Q: What does PET-OMat-S (machine-learned potential) give for the (10-10) surface of Na3Ba3AsSb2 in P-62m (7.2 Å film)?
A: The specific surface energy is 0.50 J m⁻².

Q: What does PET-OMat-S (machine-learned potential) give for the (100) surface of YFeSi in P4/nmm (10.0 Å film)?
A: The specific surface energy is 1.60 J m⁻².

Task: estimate the GGA-PBEsol result for V2CGe in R3m, #160 (remark: without LO-TO splitting).
Answer: highest optical phonon frequency at Γ 691 cm-1

Task: estimate the PBEsol+D3(BJ) result for the (100) surface plane of KAgSe in P4/nmm, #129 (8.9 Å thick film).
Answer: E_vac − E_CBM 2.60 eV

Q: What does optPBE-vdW give for Ta on the Hf site in HfZr3WC5 in R3m, #160 (site fraction 1/4) (remark: doubtful: the cells may differ in a second way, such as a distortion that only some of them made, so their differences needn't come from the stated change)?
A: The density of states within about 0.4 eV of the Fermi energy is 0.215 states/eV per atom.

Task: estimate the r²SCAN result for the (010) surface of Ba2SiO4 in P21/m (14.2 Å film).
Answer: valence band maximum below the vacuum level 5.44 eV

Task: estimate the r²SCAN result for Ga on the Ti site in titanium disilicide in P3212, #153 (site fraction 1/9).
Answer: density of states within about 0.4 eV of the Fermi energy 0.364 states/eV per atom

Task: estimate the SevenNet-0 (machine-learned potential) result for a neutral missing S atom in barium thioaluminate in P4/nbm, #125 (28-atom simulation cell, with respect to the elemental phases).
Answer: formation enthalpy 3.37 eV